Calculated properties

We ran r2SCAN+D4 on Mg₃LiTlO₄ [Cm] and found that its ⟨ε∞⟩ is 4.134 and its long-wavelength index of refraction (isotropic average) is 2.033.

When Rh₄LaMg [F4̄3m] is calculated with HSE06, the average DOS within approximately ±0.2 eV of the Fermi level is 0.710 states/eV per atom.

We ran CHGNet 0.3.0 (machine-learned potential) on GaV [Cmcm] (+1.5% biaxial strain in the (001) plane) (remark: without LO-TO splitting) and found that its ω_max(Γ) is 240 cm⁻¹.

We ran r2SCAN on GaZr₂Mg [P4/mmm] and found that its phonon-limited basal-plane resistivity at 300 K is 27.29 uOhm cm, its ρph(300 K) along c is 73.59 uOhm cm, its electron-phonon coupling constant λ is 0.553 and its electron mean free path λ (300 K) is 3.775 nm.

When MgLa2O4 [Imma] is calculated with HSE06, the effective mass of electrons is 0.49 mₑ.

When In7AlSb8 [R3m] is calculated with PBEsol, the softest optical mode frequency at q = 0 (negative if unstable) is 18.15 cm⁻¹, the average lattice thermal conductivity at 300 K is 8.692 W/m-K, the in-plane (⊥ c) lattice thermal conductivity at 300 K is 9.212 W/m-K, the lattice thermal conductivity in the c direction at 300 K is 7.654 W/m-K and the direction-averaged lattice contribution to the thermal conductivity at 300 K with every element isotopically pure is 8.733 W/m-K.

When Sn₂HfC₃ [P3m1] is calculated with r2SCAN, the effective mass of electrons is 0.59 mₑ.

We ran PBEsol on potassium hexafluoroarsenate(V) [R3̄] and found that its E_f is -2.46 eV/atom.

We ran LMBJ on BAl₂N₃ [Cc] (-1% biaxial strain in the (100) plane) and found that its computed lowest direct bandgap is 4.880 eV.

When Tl₄SbAsBi₂ [I4̄] is calculated with MACE-MPA-0 (machine-learned potential), the softest optical mode frequency at q = 0 (negative if unstable) is 14.90 cm⁻¹.

When BiKCsF₆ [P3m1] is calculated with MS-PBEl, the average DOS within approximately ±0.2 eV of the Fermi level is 0.552 states/eV per atom.

When Ta₂P₃ [P6̄m2] is calculated with PBEsol, the E_f is -0.71 eV/atom.

We ran r2SCAN on In₄Cu₂Ni [R3̄m] (+3% biaxial strain in the (0001) plane, other dimensions held) and found that its average DOS within approximately ±0.2 eV of the Fermi level is 0.437 states/eV per atom, its strain energy is 17.12 meV/atom and its avg. in-plane stress (+ = tension) is 4.450 GPa.

We ran PBEsol on Ti₂ZrO [Cmmm] and found that its softest optical mode frequency at q = 0 (negative if unstable) is 184.4 cm⁻¹.

We ran rSCAN on AlAuHf [F4̄3m] and found that its E_f is -0.60 eV/atom.

We ran RPA@r2SCAN on PbB₂SeS₃ [C2] and found that its alloy formation enthalpy from the I422 parent compounds PbB₂Se₄ and PbB₂S₄ is 7.111 meV/atom.

We ran SCAN on Ba2Al2Se5 [P-3m1] (remark: doubtful: it includes the strain energy of another functional's geometry) and found that its E_f is -1.44 eV/atom.

We ran r2SCAN on Al₂InP₃ [I4̄m2] (remark: without LO-TO splitting) and found that its ω_max(Γ) is 439 cm⁻¹.

We ran HSE06 on InNi₃Si₂ [P6/mmm] (remark: doubtful: it includes the strain energy of another functional's geometry) and found that its E_f is -0.43 eV/atom.

We ran r2SCAN on PtIr3Ge2Si2 [Amm2] and found that its E_f is -0.31 eV/atom.

We ran HSE12 on TaMnCrS6 [Cm] and found that its computed energy band gap is 0.55 eV.

We ran r2SCAN on Mg2Be4SeS5 [P1] and found that its E_f is -1.28 eV/atom.

We ran AM05 on Ni₄Pd [I4/m] and found that its magnetic moment per atom is 0.59 μB/atom.

We ran r2SCAN+D3(BJ) on KHBr2 [I4/mcm] and found that its directionally averaged hole effective mass (harmonic mean) is 1.040 mₑ.